When WHfN$_{2}$ (space group P$\bar{6}$) is calculated with SevenNet-l3i5 (machine-learned potential), the E$_{f}$ is -0.87 eV per atom.